Simulation summary

1. B2CS (I-42d): DFT (r2SCAN) percentage change in lattice constant a for a volume change of 1% 0.35, per cent change in c-axis length for a unit-cell volume change of 1 per cent 0.30